{"formula": "Ni2Si", "sg": "Pnma", "case": "Cu substitutional on Ni (Cu_Ni), lowest-energy inequivalent site", "xc": "RPBE on r2SCAN geometries", "remark": "not checked against measurements", "heat of solution of copper (references: bulk Cu and bulk Ni) [eV]": 0.79}
{"formula": "m-phase ZrO2(010) film between TiN(001) contacts with 5.5 added oxygen atoms per square nanometer", "case": "O atom (bonded to 2 Zr at 1.91 to 2.05 Å with an angle of 139°; 1.6 Å from the defect's centre; 2.6 Å into the monoclinic ZrO2(010) from the electrode's outer plane) at an O vacancy (4.2 Å into the monoclinic ZrO2(010) from the electrode's outer plane) in a stack", "xc": "LAK ΔSCF on r2SCAN geometries", "remark": "atoms' shifts narrowly missed their lab check; one small model of the interface", "O 1s BE shift vs. the same atom without the defect [eV]": 0.66}
{"formula": "α-Al2O3", "case": "Ru interstitial defect (Ru_i), charge -1, spin 1/2, about C1 symmetry, nucleus: Al with 6 O at 1.80 to 1.99 Å, 4.55 Å from the atom with the most spin", "xc": "PBEsol on HSE06 geometries", "remark": "this charge is never the stable one", "²⁷Al nuclear quadrupole coupling constant (NQCC) [MHz]": -4.74, "N↑ − N↓ in the atom's Voronoi cell [electrons]": 0.009}
{"formula": "bare monoclinic ZrO2(-111)", "case": "surface Zr atom (bonded to 6 O, and to F of the adsorbate; 0.8 Å below the adsorbate-free surface's top heavy atom; one of 2 alike) beside intact adsorbed ClF3, coverage 0.75 per nm²", "xc": "PBEsol ΔSCF on r2SCAN+rVV10 geometries", "remark": "its lab check passed, but had no case like this; at best metastable, as a reacted form is lower; less sure for a transition metal in a compound", "Zr 3d5/2 relative binding energy (substrate line set to zero) [eV]": -0.04}
{"formula": "hydroxylated hexagonal La2O3(0001) with a surface OH concentration of 10.0 × 10¹⁴ cm⁻²", "case": "surface O atom (bonded to H and 3 La, and to Zr of the adsorbate; donating an H bond to N; 0.1 Å below the adsorbate-free surface's top heavy atom) beside the adsorbed product of the step O-H* + Zr(NMe2)4 → O-Zr(NMe2)3* + HNMe2, 0.83 nm⁻² coverage", "xc": "r2SCAN on r2SCAN+rVV10 geometries", "remark": "one of several forms of this termination; the surface is metastable, as it has a lower form; the product may have lower forms", "net Bader charge of the oxygen atom in the ground state [e]": -1.41}
{"formula": "aqueous [GeCl(OH)2]⁻", "case": "trigonal pyramidal, singlet", "xc": "B3LYP-D4/C-PCM with 12 explicit outer waters", "mean length of the Ge–Cl bonds [Å]": 2.513, "mean Ge–O(hydroxo) distance [Å]": 1.889, "number of solute–H···OH₂ hydrogen bonds to the outer waters": 2, "number of hydrogen bonds accepted from outer-sphere water molecules": 6}
{"formula": "MgZnO2 (Pmc21) with Ce on 12.5% of the Mg sites (2.6×10²¹ cm⁻³)", "case": "ordered alloy, periodic array of neutral dopants, at the undoped r2SCAN lattice, no spin-orbit coupling", "xc": "HSE06 on r2SCAN geometries", "remark": "not checked against measurements", "computed average energy above E_v of the dopant-induced gap band in the majority-spin channel [eV]": 2.63, "computed lower edge of the majority-spin in-gap impurity band relative to the VBM [eV]": 2.63, "computed upper edge of the majority-spin impurity band in the gap, measured from the valence band maximum [eV]": 2.64, "degree of filling of the spin-majority impurity band in the forbidden gap [%]": 100, "projection of the spin-up (majority) in-gap impurity band onto the Ce atom [%]": 99, "contribution of the atoms neighboring Ce to the majority-spin in-gap impurity band [%]": 1}
{"formula": "rhombohedral Bi2Te3", "case": "Pd substitutional on Bi (Pd_Bi)", "xc": "HSE06", "remark": "this method missed its lab check", "maximum stable charge state, q_max [e]": 1}
{"formula": "HBr/GaP(110), clean surface", "case": "non-dissociative adsorption, θ = 0.80 nm⁻²", "xc": "HSE06-D3//r2SCAN+rVV10", "remark": "the same calculation in r2SCAN+rVV10 missed its lab check; at best metastable, as a reacted form is lower in r2SCAN+rVV10", "E_slab+ads − E_slab − E_ads,free [eV]": -0.50}
{"formula": "HfZrO4", "sg": "P21", "case": "Ag on Zr's site, an ordered alloy, in the growth that favours it most, with chemical potentials relative to the elements of 0 eV for Ag and -9.04 eV for Zr", "xc": "r2SCAN with HSE06 band edges", "remark": "not checked against measurements", "defect formation energy at the valence band maximum (q = +1) [eV]": 2.87, "defect formation energy at the valence band maximum (q = 0) [eV]": 3.85, "defect formation energy at the valence band maximum (q = -1) [eV]": 5.17, "defect formation energy at the valence band maximum (q = -2) [eV]": 7.15, "defect formation energy at the valence band maximum (q = -3) [eV]": 10.09, "ΔH_f (E_F = E_VBM + E_g/2) [eV]": 1.44}
{"formula": "reaction Al(CH3CH(CH2)CH3)Cl2* → Al(CH3CH(CH2)CH3)Cl* + Cl* on Al-terminated D023-ZrAl3(110)", "xc": "optB88-vdW//rev-vdW-DF2", "remark": "this method puts whole depositions too far uphill", "energy change of the surface reaction, each species adsorbed on its own [eV]": 0.03}
{"formula": "α-AlF3(01-12) with one added AlF3 unit", "case": "ligand transfer F* + GeCl4 → Cl* + GeFCl3, which hands Cl to the added Al atom (originally bonded to 5 F), 1.92 nm² cell", "xc": "transition-state theory on HSE06-D3(BJ)//r2SCAN+rVV10", "remark": "r2SCAN+rVV10 missed its lab check on barriers; a higher saddle may lie on the way; a lower path may exist; the barrier may be largely the molecule's release from another site; the products lie above the transition state", "lg(r/s⁻¹) per free surface site at 150 °C, starting from the gas at a pressure of 1 Torr": -6.9, "lg(r/s⁻¹) per free surface site at 250 °C, starting from the gas at a pressure of 1 Torr": -5.2, "lg(r/s⁻¹) per free surface site at 350 °C, starting from the gas at a pressure of 1 Torr": -4.0, "lg(k/s⁻¹) at 150 °C, reactant already adsorbed": -2.4, "lg(k/s⁻¹) at 250 °C, reactant already adsorbed": 0.6, "lg(k/s⁻¹) at 350 °C, reactant already adsorbed": 2.7}
{"formula": "monolayer AlInS2Se in the α-In2Se3 structure (bottom to top: S-Al-Se-In-S)", "case": "relaxed from a polar start, tetrahedral metal below and octahedral metal above", "xc": "HSE06 on r2SCAN+rVV10 geometries", "remark": "not checked against measurements; another form is lower than the polar one", "computed energy gap [eV]": 1.94}
{"formula": "(100) slab of the tetragonal P42/nmc polymorph of ZrO2 between short-circuited Ni(001) capacitor plates", "case": "thickness 8 cation planes, lattice fixed to that of the polar phase, pseudocubic notation, in-plane fourfold axis along the long axis of the polar phase, fcc Ni electrodes matched to the film, abrupt single-domain", "xc": "PBEsol with a finer k-mesh on r2SCAN+rVV10 geometries", "remark": "the same calculation in HSE06 missed its lab check", "mean of the top- and bottom-electrode barrier heights for electrons [eV]": 0.88, "two-interface average hole barrier Φ_h [eV]": 3.17}
{"formula": "rearranged form of amorphous HfO2 with F, then modified (O replaced by 2 F: 5.0 per nm²)", "case": "recoil ejection of HfF5 from the surface, kick along the outward normal to the group HfF5 as a whole with ligands that it shared with its neighbours, which has 2 Hf-F and 4 F-Hf bonds to the surface and whose Hf lies 1.82 Å below the highest atom, 1.19 nm² cell at 0 K, one trajectory after a recoil of 7.741 eV, the departing fragment being the kicked atoms with any ligands that hung on them, less any that have broken away", "xc": "r2SCAN molecular dynamics", "remark": "may be off, as the trajectory didn't conserve energy well; a learned potential made the glass", "Δz_frag at t = 401.03 fs [Å]": 3.69, "Δz_frag at t = 458.03 fs [Å]": 4.02, "Δz_frag at t = 542.03 fs [Å]": 4.50}
{"formula": "gaseous Si(CF3)", "case": "name: (trifluoromethyl)silicon", "xc": "G0W0@ωB97X-D3(BJ)//ωB97X-D3(BJ)", "remark": "not checked against measurements", "electron binding energy of occupied level 1, numbered downward from the highest with degenerate levels taken together [eV]": 8.6, "electron binding energy of occupied level 2, numbered downward from the highest with degenerate levels taken together [eV]": 10.8, "electron binding energy of occupied level 3, numbered downward from the highest with degenerate levels taken together [eV]": 11.2, "electron binding energy of occupied level 4, numbered downward from the highest with degenerate levels taken together [eV]": 14.8, "electron binding energy of occupied level 5, numbered downward from the highest with degenerate levels taken together [eV]": 15.1, "electron binding energy of occupied level 6, numbered downward from the highest with degenerate levels taken together [eV]": 15.6}